* AgCuCdGeSe4 (I-4), Au substituting for Ag, 1 in 4: vdW-DF computed energy gap between occupied and unoccupied states 0.000 eV
* In2Ga3AsSb4 (Cm): HSE computed energy gap between occupied and unoccupied states 0.165 eV
* La2W2O9 (P-1), Ag substituting for W (5-fold site), 1 in 4: optB86b-vdW computed energy gap between occupied and unoccupied states 0.204 eV
* Si6CGe5 (P1): DFT-LDA computed energy gap between occupied and unoccupied states 0.111 eV
* Cd3STe2 (P3m1), substitutional selenium impurity at the sulfur site (SeS), 1/4 substitution: GGA-PBEsol computed energy gap between occupied and unoccupied states 0.146 eV
* bunsenite (nickelous oxide), substitutional bromine impurity at the oxygen site (BrO), 1/16 substitution: SOGGA (remark: not the ground state) computed energy gap between occupied and unoccupied states 0.000 eV
* wurtzite-stannite MgCu2SiS4, substitutional ruthenium impurity at the silicon site (RuSi), 1/4 substitution: HSE computed energy gap between occupied and unoccupied states 1.574 eV
* Sr2RuFeO6 (C2/m): GAM (remark: doubtful: the moment doesn't fit the electron count, so bands are partly filled on this k-mesh) computed energy gap between occupied and unoccupied states 0.000 eV
* Bi3Te2Se (P-3m1), substitutional molybdenum impurity at the bismuth site (MoBi) (site 2 of 3), 1/18 substitution: HISS computed energy gap between occupied and unoccupied states 0.019 eV, total spin magnetic moment of the cell 3 Bohr magnetons, largest on-site spin moment 2.536 Bohr magnetons
* CuI2O6 (P21): HISS computed energy gap between occupied and unoccupied states 4.542 eV, largest on-site spin moment 0.816 Bohr magnetons
* HfSTe (P2_1/m), substitutional nitrogen impurity at the sulfur site (NS), 1/8 substitution: DFT-LDA computed energy gap between occupied and unoccupied states 0.000 eV
* In6PAs2Sb3 (P3m1), substitutional germanium impurity at the arsenic site (GeAs) (site 2 of 2), 1/6 substitution: HSE computed energy gap between occupied and unoccupied states 0.000 eV
* Hf2RuPdBi2 (Fdd2), substitutional platinum impurity at the palladium site (PtPd), 1/4 substitution: GAM computed energy gap between occupied and unoccupied states 0.119 eV
* laitakarite (Bi4Se3), substitutional chlorine impurity at the selenium site (ClSe) (3-fold site), 1/12 substitution: HSE06+D3(BJ) computed energy gap between occupied and unoccupied states 0.000 eV
* Si7Ge2Sn5 (P1): r²SCAN computed energy gap between occupied and unoccupied states 0.048 eV
* Hf2TiSSe5 (P3m1), substitutional arsenic impurity at the sulfur site (AsS), 1/4 substitution: r2SCAN+D3(BJ)-ATM+SOC computed energy gap between occupied and unoccupied states 0.000 eV
* In2Al4P5As (P3m1), neutral phosphorus monovacancy (VP) (site 5 of 5), 48-atom supercell: HSE computed energy gap between occupied and unoccupied states 0.000 eV
* CaMoSiO5 (C2/c), neutral calcium monovacancy (VCa), 32-atom supercell: GGA-PBEsol computed energy gap between occupied and unoccupied states 0.000 eV
* Ba2LaRuO6 (R-3), substitutional scandium impurity at the barium site (ScBa), 1/6 substitution: HSE12 (remark: not the ground state) computed energy gap between occupied and unoccupied states 0.455 eV, total spin magnetic moment of the cell 8 Bohr magnetons, largest on-site spin moment 1.918 Bohr magnetons
* Bi2Sb2Se3Te3 (C2/m): PBEsol+D3(BJ) computed energy gap between occupied and unoccupied states 0.164 eV
* TlSe-type InGaTe2, substitutional cobalt impurity at the gallium site (CoGa), 1/8 substitution: vdW-DF2 (remark: doubtful: the moment doesn't fit the electron count, so bands are partly filled on this k-mesh) computed energy gap between occupied and unoccupied states 0.000 eV
* stannite Cu2CdSnTe4, substitutional sulfur impurity at the tellurium site (STe), S doping level: 6.25%: HSE computed energy gap between occupied and unoccupied states 0.651 eV
* silver indium ditelluride (I-42d), substitutional rhodium impurity at the silver site (RhAg), 1/10 substitution: r²SCAN computed energy gap between occupied and unoccupied states 0.000 eV
* CuTi2O5 (C2/c), neutral oxygen monovacancy (VO) (3-fold site), 32-atom supercell: HISS computed energy gap between occupied and unoccupied states 1.400 eV, total spin magnetic moment of the cell 0.000 Bohr magnetons, largest on-site spin moment 0.799 Bohr magnetons
* AgZn2GaSe4 (Pm), S substituting for Se (next to 1 Ga and 3 Zn), 1 in 16: r2SCAN+SOC computed energy gap between occupied and unoccupied states 0.000 eV
* Li2MgMnF6 (R3), neutral Mg vacancy, 40-atom cell: DD-RSH-CAM computed energy gap between occupied and unoccupied states 4.014 eV, total spin magnetic moment of the cell 18 Bohr magnetons, largest on-site spin moment 4.528 Bohr magnetons
* Ga3N2As (P63mc): optB86b-vdW computed energy gap between occupied and unoccupied states 0.000 eV
* Y2CI2 (P-3m1), neutral yttrium monovacancy (VY), 45-atom supercell: HSE06+D3(BJ) computed energy gap between occupied and unoccupied states 0.617 eV, total spin magnetic moment of the cell 3 Bohr magnetons
* γ-indium(II) selenide, substitutional zinc impurity at the selenium site (ZnSe) (site 2 of 2), 1/14 substitution: rVV10 computed energy gap between occupied and unoccupied states 0.000 eV
* In4PAsSb2 (I-42m), neutral arsenic-on-antimony antisite defect (AsSb), 32-atom supercell: r²SCAN computed energy gap between occupied and unoccupied states 0.000 eV
* MgCd3Hg3S7 (P1), substitutional copper impurity at the cadmium site (CuCd) (site 1 of 3), 1/6 substitution: HSE computed energy gap between occupied and unoccupied states 0.000 eV
* monoclinic nickel tungsten oxide: AM05 (remark: not the ground state) computed energy gap between occupied and unoccupied states 0.270 eV